Formula & Space group & Case & Functional & Effective mass of electrons [m0] \\
\hline
Zn₃SiO₅ & P4/nmm, tetragonal & biaxial ε_∥ = -1%, (001) plane & DFT (LDA) & 0.28 \\
ZnAl₂O₄ spinel & - & biaxial ε_∥ = +2.4%, (001) plane & DFT (LDA) & 0.34 \\